Computed values

anation of aqueous [CdF2(H2O)4] by F⁻ to give [CdF3(H2O)3]⁻ and H2O | r²SCAN-D4/SMD//B3LYP-D4 with 12 explicit outer waters (remark: the same calculation in ωB97M-V/SMD missed its lab check; the method's mean absolute error on like measurements is 1.9 log units) | common logarithm of the equilibrium binding constant at 25 °C: 2.5
α-AlF3(01-12) with an added AlF3 monomer, ligand transfer F* + HBr → Br* + HF, which hands Br to the added Al atom (originally bonded to 5 F), 1.92 nm² cell | r²SCAN+rVV10 | Bader charge on the reacting Al atom in the transition state: 2.63 e | Bader charge on the reacting F atom in the transition state: -0.79 e | Bader charge on the reacting H atom in the transition state: 0.54 e | Bader charge on the reacting Br atom in the transition state: -0.57 e
F on O's site in a stack of monoclinic HfO2(010) between TiN(001) electrodes with 7.5 more O per nm², 1.6 Å from the electrode's outer plane at interface 1, at a site bonded to 1 Hf + 1 Ti, 9.4×10¹³ per cm² | LAK (remark: one site in one model; not checked against measurements) | formation energy at the metal gate Fermi level, chemical potentials from F2 and O2 molecules: -1.17 eV
zinc-blende boron phosphide, V_B, charge -3, no free-carrier scattering, 1e20 defects/cm³ | HSE06 (partly with r²SCAN force constants) + T-matrix and Boltzmann transport (remark: the same calculation in r2SCAN missed its lab check on dopants that give free carriers; from a small supercell, whose images affect the defect strongly; a lower structure may have been missed; this charge state may not be the stable one) | thermal conductivity (lattice part, 200 K): 295 W/m·K | thermal conductivity (lattice part, 400 K): 140 W/m·K | thermal conductivity (lattice part, 600 K): 101 W/m·K